* K₄ZnW₃O₁₂ in P2₁2₁2₁, gap: HSE06, wavelength: 633, height: 127: r2SCAN with the gap of HSE06, with independent particles max. principal RI (λ = 633 nm) 1.65
* Sr₃MgTa₂O₉ in P3̄m1: r2SCAN with the gap of HSE06, with independent particles max. principal RI (λ = 633 nm) 2.02
* Zr₃TiSn₄O₁₂ in Pm: r2SCAN with the gap of HSE06, with independent particles max. principal RI (λ = 633 nm) 2.44